Simulation summary

PBEsol on HSE06 geometries gives the (B_Al + C_N) complex in wurtzite AlN (P63mc) (charge +2, spin 1/2, about Cs symmetry, nucleus: Al with 3 N at 1.85 to 1.89 Å and 1 C at 2.33 Å, 2.33 Å from the atom with the most spin, mean of 2 alike) a quadrupole coupling constant C_Q(²⁷Al) of 14.8 MHz and an atomic spin population (Voronoi partitioning) of 0.046 electrons.

DFT (r2SCAN) gives the (O_S + Ti_Mo) complex in 2H-MoS2 (2H structure, lattice parameters fixed at measured values, net charge -2) (remark: such values missed their lab check, which had only other elements) an initial-state contribution to the S 2p XPS binding-energy shift from the pristine crystal, averaged over 2 atoms 4.0 Å from the defect centre of -0.74 eV and an initial-state contribution to the Mo 3d XPS binding-energy shift from the pristine crystal, averaged over 2 atoms 4.1 Å from the defect centre of -0.94 eV.

HSE06 ΔSCF predicts that an O atom (bonded to 1 Si at 1.59 Å and 1 Zn at 1.88 Å with an angle of 134°; 1.7 Å from the defect's centre; 0.7 Å into the amorphous InGaZnO4 from the interface) at interstitial H (charge +1; 2.5 Å into the amorphous InGaZnO4 from the interface) in a stack of amorphous InGaZnO4 with an amorphous SiO2 overlayer (remark: atoms' shifts narrowly missed their lab check; one small model of the interface) has an oxygen 1s binding energy minus its average over the interior of the amorphous InGaZnO4 lacking the defect of 0.54 eV.

BEEF-vdW on rev-vdW-DF2 geometries gives an ordered monolayer of the sulfonic acid C12H26O3S (R-SO3H → RSO3* + ½ H2, R = dodecyl) on bare NiAl(110) (3.46 molecules per nm², 2 per cell) (remark: this kind of calculation missed its lab check; such changes were mostly too negative) a work function change upon coating of -0.59 eV.

DFT (r2SCAN) predicts that an O atom (bonded to 3 In; 2.85 Å from the defect) at interstitial H (charge -1; as a hydroxyl; nearest metals In at 2.5 Å, In at 2.6 Å, In at 2.8 Å, In at 3.0 Å and In at 3.3 Å) in non-crystalline In-Ga oxide of metal composition In:Ga = 3:1 (remark: not checked against measurements; a learned potential made the glass; it may ionize in a larger cell; metals trap two of the electrons, and in HSE06 such forms are almost never as stable as charge +1; without the cell's charged background, about 0.2 eV higher per unit of positive charge; with the core hole its sign may differ) has an initial-state contribution to the O 1s binding energy shift from the average over O atoms in the defect-free film of -0.26 eV and an initial-state oxygen 1s core-electron binding energy minus that of the same atom without the defect of 0.02 eV.

TASK predicts that N-decorated O vacancy near the interface of amorphous Al2O3 on amorphous InGaZnO4 (distance from interface 2 into the amorphous InGaZnO4: 6.6 Å) (remark: one site in one model; a metastable level in HSE06; the glass itself may hold the carrier; includes a wider rearrangement of the stack; its depth differs with its charge; the same calculation in HSE06 missed its lab check) has an E(+1/0) − E_V, with E_V of amorphous InGaZnO4 of 0.38 eV.

DFT (r2SCAN) gives Ni2Al3 (P-3m1) (D5₁₃ lattice, sheared in [-12-10] on (0001) with the cell free to relax all other stresses) (remark: the indices depend on the axes' setting, which may be turned 180° about c from the usual one) a Cauchy shear stress at 1.4% shear strain of 1.45 GPa, a Cauchy shear stress at 3.5% shear strain of 3.58 GPa, a Cauchy shear stress at 7% shear strain of 6.99 GPa, a Cauchy shear stress at 10.5% shear strain of 10.2 GPa, a Cauchy shear stress at 14% shear strain of 13.1 GPa and a Cauchy shear stress at 17.5% shear strain of 15.3 GPa.

r²SCAN+rVV10 on rev-vdW-DF2 geometries predicts that an ordered monolayer of the thiol C6HF5S (R-SH → RS* + ½ H2, R = pentafluorophenyl) on pristine (111) facet of Ni (grafting density 2.75 molecules/nm², 1 per simulation cell) (remark: not checked against measurements) has a bare-substrate work function of 5.01 eV.

B3LYP-D4/C-PCM predicts that the intermediate in the aqueous oxidation of the Si-Si bond of Si(OH)-Si at a corner of a ten-atom cage cut from silicon and capped with H, as on a (111) face (a cluster model of silicon) by H2O2 with HF (3 further explicit waters, etchant at 1 mol/L, its parts already together, multistep oxidation; at this point: adduct) has a Si–Si distance to the leaving group of 2.354 Å.

DFT (r2SCAN) gives an O atom (bonded to 3 In; 2.89 Å from the defect) at interstitial H (charge -1; as H on metal; nearest metals Ga at 1.7 Å, Zn at 1.9 Å, Zn at 2.6 Å, Ga at 3.1 Å and Ga at 3.3 Å) in In-Ga-Zn oxide (amorphous, 1:4:1 metal atomic ratio) (remark: not checked against measurements; a learned potential made the glass; usually not the lowest form at this charge; without the cell's charged background, about 0.2 eV higher per unit of positive charge; with the core hole its sign may differ) an initial-state contribution to the O 1s binding energy shift from the average over O atoms in the defect-free film of -0.71 eV and an initial-state oxygen 1s core-electron binding energy minus that of the same atom without the defect of -0.01 eV.

r²SCAN+rVV10 predicts that an O atom (in a molecule with no bond to the surface; bonded to C and Hf) of intact adsorbed Hf(MeCp)2Me(OMe) on β-Si3N4(0001) with 6.0 NH2 and 6.0 NH per nm² (coverage 0.67 per nm²) has a bond distance R(O–C) of 1.39 Å, a bond distance R(O–Hf) of 1.93 Å and a perpendicular height above the outermost heavy atom of the adsorbate-free substrate of 3.3 Å.

hybrid DFT (HSE06) gives Re_Ga in beta-Ga2O3 (C2/m) (charge +2, spin 1, on the Ga site with 6 O at a mean 2.00 Å, about C1 symmetry, nucleus: O with 2 Ga at 1.87 to 2.01 Å and 1 Re at 1.98 Å, 1.98 Å from the atom with the most spin) a principal component of A(¹⁷O) with the smallest absolute value of -3.44 MHz, an intermediate-magnitude principal value of the ¹⁷O hyperfine tensor of 6.40 MHz, a largest-magnitude principal value of the ¹⁷O hyperfine tensor of -17.3 MHz and a core correction A_1c to the ¹⁷O Fermi-contact hyperfine coupling of 6.92 MHz.

PBE0-D3(BJ)/SMD//B3LYP-D4 gives the aqueous oxidation of the Ge-Ge bond of Ge(OGeH3)(GeH3)2-GeH3 (a cluster model of germanium under its native oxide) by peracetic acid (3 further explicit waters, etchant at 1 mol/L, multistep oxidation) (remark: this method missed its lab check; ωB97M-V's barriers for Ge and SiGe are far above those from measured etch rates) a ΔG‡ at 25 °C (maximum rise in G from the reactants or any prior minimum) of 93.1 kJ mol⁻¹ and a log10 of the pseudo-first-order Eyring rate constant per bond in s⁻¹ at 25 °C and 1 mol/L etchant of -3.5.

harmonic transition-state theory on rev-vdW-DF2 predicts that SiH2OC(CF3)(CHC(CF3)(O))* → hfac* + SiH2* on Ir(100) (hfac: hexafluoroacetylacetonate) (remark: this method missed its lab check on barriers; the saddle is mainly another motion than the bond's breaking; further bonds break past the saddle) has a log10(k_f/s⁻¹) at 200 °C of 10.4, a log10(k_f/s⁻¹) at 300 °C of 10.8, a log10(k_f/s⁻¹) at 400 °C of 11.2 and a base-10 logarithm of the per-site reverse rate constant in s⁻¹ at 300 °C and unit coverages of 8.2.

PBEsol ΔSCF on HSE06 geometries predicts that a Si atom (bonded to 2 O at 1.61 to 1.68 Å, 1 N at 1.80 Å and 1 Si at 2.48 Å; 1.4 Å from the defect's centre; 0.8 Å into the amorphous SiO2 from the interface) at an O vacancy (charge 0; 1.4 Å into the amorphous SiO2 from the interface) in a stack of SiO2 on (1-100) GaN (remark: atoms' shifts narrowly missed their lab check; one small model of the interface; the frozen core made Si's shifts 12% too large in test molecules) has an E_B(Si 2p, with defect) − E_B(Si 2p, same atom without defect) of -0.57 eV, an initial-state term of ΔE_B(Si 2p) relative to the same atom in the defect-free model of -0.01 eV and a core-hole screening contribution to the Si 2p shift with respect to the same atom in the absence of the defect of -0.56 eV.

DD-PBE0 on HSE06 geometries predicts that the (Be_C + Si_C) complex in cubic diamond (C) (charge -1, spin 1/2, about C3v symmetry, nucleus: C with 4 C at 1.52 to 1.55 Å, 2.66 Å from the atom with the most spin, mean of 3 alike) has a ¹³C isotropic hyperfine parameter a_iso of 9.62 MHz, a b(¹³C) (where A∥ = a + 2b) of 1.77 MHz and an atomic spin population (Voronoi partitioning) of 0.013 electrons.

RPBE on rescaled r²SCAN geometries gives a suspended 1.6 nm diameter [100]-oriented nanowire of TiN (Fm-3m) (wire stoichiometry Ti45N45, 90 atoms in the 1D unit cell, temperature 300 K, axial current flow) (remark: not checked against measurements) a ballistic conductance at -0.2 eV relative to the Fermi level of 21.3 G₀, a ballistic conductance at -0.1 eV relative to the Fermi level of 24.2 G₀, a ballistic conductance at +0.1 eV relative to the Fermi level of 27.5 G₀ and a ballistic conductance at +0.2 eV relative to the Fermi level of 26.8 G₀.

DD-RSH-CAM gives Sr_Zr in orthorhombic PbZrO3 a (0/2-) charge transition level above the VBM of 1.07 eV and a (0/2-) charge transition level below the CBM of 3.35 eV.

r²SCAN+rVV10 on r²SCAN geometries predicts that cleavage through a sheet of Al on Ru sites in the (110) plane of RuAl (Pm-3m) (1.99 Al per nm² or 1 per 4 primitive cells of the plane, neutral cell, cut between atomic planes 2.11 Å apart, with Ru and Al outermost on both sides) (remark: not checked against measurements; r2SCAN probably overstates the clean faces' magnetism) has a change in rigid work of separation per Al atom relative to the pure crystal of -0.87 eV, an ideal cleavage strength (rigid separation, estimated at the opening where the r2SCAN stress peaks) of 34.6 GPa and a relative change in peak traction compared with the pure crystal, estimated at the r2SCAN peak opening of -5.6 %.

PBEsol on r²SCAN geometries predicts that substitutional Pd on the Ru site in amorphous Ru80P20 (mean value over the sites sampled) (remark: not checked against measurements; a learned potential made the glass) has a substitutional formation energy referenced to bulk Pd and bulk Ru of 0.08 eV.

ωB97M-V/SMD//B3LYP-D4 with no outer waters gives aqueous-phase [VF3(OH)(H2O)2]− (distorted-octahedral coordination, triplet spin state) an IAO partial charge of V of 1.49 e, a mean IAO partial charge on the F ligands of -0.71 e, an average IAO charge per water ligand of 0.11 e, a partial charge on the hydroxide ligand from intrinsic atomic orbital analysis of -0.59 e, a most positive IAO partial charge among the hydrogen atoms of 0.428 e and an atomic spin population of vanadium of 1.92.

CCSD(T)//ωB97X-D3(BJ) predicts that the gas-phase dissociative ionization e⁻ + MoCpMe2 → MoMe2⁺ + Cp + 2 e⁻ (remark: not checked against measurements; a ground state's spin is unsure) has a 0 K thermochemical limit for the reaction of 10.96 eV.

DFT (r2SCAN) gives the V_GaH_2 complex near the Al2O3/GaN(0001) interface (in the GaN, 3.4 Å away from interface 1 with Al2O3, gallium face (0001)) (remark: one site in one model; one charge is only metastable; includes a wider rearrangement of the stack; the same calculation in HSE06 missed its lab check) a trap energy E_T − E_V for the +4/+3 transition, with respect to the GaN valence band of -0.22 eV.

hybrid DFT (HSE06) gives scandium and molybdenum co-doped tetragonal-phase HfO2 (P42/nmc), at 12.5% and 6.25% of cation sites, respectively (zero stress, one Hf26Sc4Mo2O64 special quasirandom structure (SQS)) (remark: not checked against measurements; the tetragonal cell is distorted, and is tetragonal only on average) a mean electronic dielectric constant of 4.52.